At the LDA level, the (11-20) surface of WRuNiSi3 (R3m) (3.9 Å film) shows a density of states within about 0.2 eV of the Fermi level of 0.800 states/eV per atom. According to r²SCAN, the (110) face of tetragonal Sc4AgCu (No. 123) (9.1 Å film) (remark: doubtful) has a density of states within about 0.2 eV of the Fermi level of 1.002 states/eV per atom and a largest spin moment on one atom of 0.303 μB. At the HSE06 level, the (010) face of monoclinic VAu (No. 11) (8.2 Å film) shows a density of states within about 0.2 eV of the Fermi level of 0.469 states/eV per atom. According to HSE06, the (001) face of orthorhombic WPt2 (No. 63) (9.0 Å film) has a density of states within about 0.2 eV of the Fermi level of 0.400 states/eV per atom. At the HSE06 level, the (100) surface of CrRh2Co (I4/mmm) (7.4 Å film) shows a density of states within about 0.2 eV of the Fermi level of 0.497 states/eV per atom, a spin polarisation near the Fermi level of 33.60 % and a largest spin moment on one atom of 3.763 μB. According to r²SCAN, the (100) face of tetragonal Ti2Ga3 (No. 83) (9.3 Å film) has a density of states within about 0.2 eV of the Fermi level of 0.590 states/eV per atom. According to r²SCAN, the (001) face of tetragonal SrIr4In6 (No. 121) (10.0 Å film) has a density of states within about 0.2 eV of the Fermi level of 0.779 states/eV per atom. At the PBEsol level, a (100) thin film of TiCo2Al2 (about 11 Å thick, with Cu for the outermost Al) shows a density of states within about 0.2 eV of the Fermi level of 0.778 states/eV per atom, a spin polarisation near the Fermi level of -8.16 % and a largest spin moment on one atom of 1.107 μB. At the HSE06 level, the (110) face of tetragonal Sr3CaZn2 (No. 123) (8.2 Å film) (remark: doubtful) shows a density of states within about 0.2 eV of the Fermi level of 0.796 states/eV per atom. According to HSE06, a (110) film of Ti2WRh (about 9 Å thick, with Zr for the outermost Ti) has a density of states within about 0.2 eV of the Fermi level of 0.720 states/eV per atom. At the WC level, the (100) face of tetragonal VO (No. 129) (9.8 Å film) shows a density of states within about 0.2 eV of the Fermi level of 0.412 states/eV per atom. At the r²SCAN level, Y2CuGa (Fm-3m) shows a density of states within about 0.2 eV of the Fermi level of 0.621 states/eV per atom and a mean Fermi velocity of 3.233 10⁵ m/s. At the r²SCAN level, the (11-20) face of trigonal Pd2AuTe6 (No. 162) (14.2 Å film) shows a density of states within about 0.2 eV of the Fermi level of 0.331 states/eV per atom. According to vdW-DF-cx+SOC, CaCo2Sn2 (I4/mmm) has a density of states within about 0.2 eV of the Fermi level of 0.638 states/eV per atom. At the PBEsol level, the (100) face of tetragonal CoNi2Zn (No. 139) (5.3 Å film) shows a density of states within about 0.2 eV of the Fermi level of 1.297 states/eV per atom, a spin polarisation near the Fermi level of -72.71 % and a largest spin moment on one atom of 1.920 μB. At the WC level, RuCuGa2 (P4/mmm) shows a density of states within about 0.2 eV of the Fermi level of 0.308 states/eV per atom and a mean Fermi velocity of 6.298 10⁵ m/s. At the r²SCAN level, the (010) face of orthorhombic Ir5Pt (No. 65) (5.8 Å film) shows a density of states within about 0.2 eV of the Fermi level of 1.281 states/eV per atom. According to r²SCAN, the (100) surface of Ti2RuB2 (P4/mbm) (11.6 Å film) has a density of states within about 0.2 eV of the Fermi level of 0.573 states/eV per atom. At the HSE06 level, rhombohedral Ca4Pt3 (No. 166) shows a density of states within about 0.2 eV of the Fermi level of 0.330 states/eV per atom. According to PBEsol, the (0001) surface of Mg4Au2Sn (R-3m) (7.7 Å film) has a density of states within about 0.2 eV of the Fermi level of 0.316 states/eV per atom. At the WC level, cubic Se (No. 221) shows a density of states within about 0.2 eV of the Fermi level of 0.486 states/eV per atom and a mean Fermi velocity of 16.18 10⁵ m/s. According to HSE06, the (001) face of orthorhombic AuCu3In (No. 74) (12.7 Å film) has a density of states within about 0.2 eV of the Fermi level of 0.223 states/eV per atom. According to r²SCAN+D3(BJ), orthorhombic ZrNiBi (No. 63) has a density of states within about 0.2 eV of the Fermi level of 0.550 states/eV per atom. According to PBEsol, tetragonal YMnVSi2 (No. 119) (remark: doubtful) has a density of states within about 0.2 eV of the Fermi level of 0.652 states/eV per atom, a spin polarisation near the Fermi level of 14.35 %, a shear modulus (Hill average) of 40.85 GPa, a Young's modulus (Hill average) of 111.1 GPa, an elastic constant C11 of 147.6 GPa and an elastic constant C12 of 127.8 GPa. According to r²SCAN, the (100) face of tetragonal V2Sn (No. 139) (6.5 Å film) (remark: doubtful) has a density of states within about 0.2 eV of the Fermi level of 0.870 states/eV per atom. At the r²SCAN+rVV10 level, the (001) face of monoclinic VNiGe (No. 11) (20.1 Å film) shows a density of states within about 0.2 eV of the Fermi level of 0.656 states/eV per atom. According to PBEsol, the (110) face of tetragonal Mg2TiAu3 (No. 123) (4.5 Å film) has a density of states within about 0.2 eV of the Fermi level of 0.820 states/eV per atom, a spin polarisation near the Fermi level of 19.80 % and a largest spin moment on one atom of 0.742 μB. According to HSE06, the (100) surface of LaTi2Rh2 (I4/mmm) (6.4 Å film) has a density of states within about 0.2 eV of the Fermi level of 0.745 states/eV per atom. According to LDA, the (0001) face of rhombohedral Pt6Zn8Al (No. 148) (10.3 Å film) has a density of states within about 0.2 eV of the Fermi level of 0.382 states/eV per atom. According to HSE06, the (110) face of tetragonal Ca3Mg2Al (No. 123) (10.8 Å film) has a density of states within about 0.2 eV of the Fermi level of 0.521 states/eV per atom. According to r²SCAN, a (100) thin film of SrScHfPt2 (about 9 Å thick, with Ni for the outermost Pt) has a density of states within about 0.2 eV of the Fermi level of 0.900 states/eV per atom, a spin polarisation near the Fermi level of 4.08 % and a largest spin moment on one atom of 0.286 μB. At the r²SCAN+rVV10 level, an atomically thin sheet of orthorhombic FeCoPI (No. 25) (1 layer) shows a density of states within about 0.2 eV of the Fermi level of 0.551 states/eV per atom.